Crystal, Symmetry, System, Method, Remark, Result
H2MnFeO4, Pmc21, under an applied pressure of 6 GPa, DFT (PBEsol), -, density of states within about 0.4 eV of the Fermi level 0.410 states/eV per atom; spin polarisation near the Fermi level -33.51 %; largest spin moment on one atom 3.395 μB
Al8Cu3Pt, C222, ε_biax = +1.5% in the (001) plane, DFT (PBEsol), -, "density of states within about 0.4 eV of the Fermi level 0.392 states/eV per atom; energy relative to the unstrained cell 3.511 meV/atom; mean in-plane stress, positive in tension 2.382 GPa"
PdIrMn2, C2/m, ε_biax = +1% in the (001) plane, DFT (PBEsol), -, "density of states within about 0.4 eV of the Fermi level 0.973 states/eV per atom; largest spin moment on one atom 3.089 μB; energy relative to the unstrained cell 2.348 meV/atom; mean in-plane stress, positive in tension 2.811 GPa"
Ti3W3C5, Cm, +0.8% biaxial strain in the (001) plane, optB88-vdW, -, density of states within about 0.4 eV of the Fermi level 0.368 states/eV per atom
MoZrN2, P-3m1, "P-3m1 ordered phase, 25% dissimilar pairs", DFT (PBEsol), -, density of states within about 0.4 eV of the Fermi level 0.387 states/eV per atom; energy relative to the P3m1 order -16.13 meV/atom
BiPb11, Pmm2, [001] axis strained uniaxially by -1.6%, DFT (PBEsol), doubtful, density of states within about 0.4 eV of the Fermi level 0.465 states/eV per atom
trinickel boride, Pnma, under an applied pressure of 3 GPa, SCAN, -, density of states within about 0.4 eV of the Fermi level 0.830 states/eV per atom
GaB5N3P3, P3m1, -, GFN1-xTB (tight binding), -, density of states within about 0.4 eV of the Fermi level 0.094 states/eV per atom
Sr4Bi3, I-43d, +3.6% shear strain between [110] and [001], DFT (PBE), doubtful, density of states within about 0.4 eV of the Fermi level 0.559 states/eV per atom
VTa5N6, P-6, [1-100] axis strained uniaxially by +1%, DFT (PBEsol), -, "density of states within about 0.4 eV of the Fermi level 0.182 states/eV per atom; energy relative to the unstrained cell 1.390 meV/atom; uniaxial stress, positive in tension 4.246 GPa"
W3NbS8, Imm2, -, DFT (PBEsol), -, density of states within about 0.4 eV of the Fermi level 0.230 states/eV per atom
Ni2Co2RuSi10, I4mm, ε_biax = -2.25% in the (001) plane, LAK, -, density of states within about 0.4 eV of the Fermi level 0.253 states/eV per atom
Co9Mg5P7, P-6, "under uniaxial strain of +2% in the [0001] direction, other dimensions fixed", DFT (PBEsol), -, "density of states within about 0.4 eV of the Fermi level 0.652 states/eV per atom; energy relative to the unstrained cell 3.540 meV/atom; uniaxial stress, positive in tension 4.619 GPa"
WTaN2, Cm, -, BLYP, -, density of states within about 0.4 eV of the Fermi level 0.426 states/eV per atom
HfW5N6, P-31m, -, DFT-LDA, -, density of states within about 0.4 eV of the Fermi level 0.430 states/eV per atom
MoHfSi, Pnma, "[010], [001] shear strain component = +6.75%", WC, -, density of states within about 0.4 eV of the Fermi level 0.432 states/eV per atom
Sn2Ba3Te7, I4/mmm, under an applied pressure of 2 GPa, DFT-LDA, doubtful, density of states within about 0.4 eV of the Fermi level 0.340 states/eV per atom
GaAlNAs, Pmm2, -, DFT (r2SCAN), -, density of states within about 0.4 eV of the Fermi level 0.106 states/eV per atom
W3TaSe6Te2, Pm, -, PW91, doubtful, density of states within about 0.4 eV of the Fermi level 0.276 states/eV per atom
TaSe2, C2/m, -, DFT-LDA, -, density of states within about 0.4 eV of the Fermi level 0.401 states/eV per atom
ordered NbAs0.5P0.5, Cm, [001] axis strained uniaxially by -2%, DFT (PBEsol), -, "density of states within about 0.4 eV of the Fermi level 0.264 states/eV per atom; energy relative to the unstrained cell 4.654 meV/atom; uniaxial stress, positive in tension -4.569 GPa"
ordered Ta0.5Nb0.5WSe4, P-6m2, -, vdW-DF-C09, -, density of states within about 0.4 eV of the Fermi level 0.382 states/eV per atom
spinel Ni2MgO4, -, ferromagnetically ordered, DFT (PBEsol), -, density of states within about 0.4 eV of the Fermi level 0.530 states/eV per atom; spin polarisation near the Fermi level 87.38 %; largest spin moment on one atom 0.747 μB
Pd3Pt4CoSi8, Pm, [100] axis strained uniaxially by +2.4%, DFT (r2SCAN), -, "density of states within about 0.4 eV of the Fermi level 0.245 states/eV per atom; energy relative to the unstrained cell 4.898 meV/atom; uniaxial stress, positive in tension 4.444 GPa"